* c-Si, defect pair of substitutional B and substitutional Pt, q = -1, point group Cs: r²SCAN bond length B-Si (the shortest at the defect, 64-site cell, one k-point) 2.002 Å, net spin moment 0 μB